Simulation summary

Ru2Ta2SiGe [Pm] by MS1 => calculated energy band gap 0.0 eV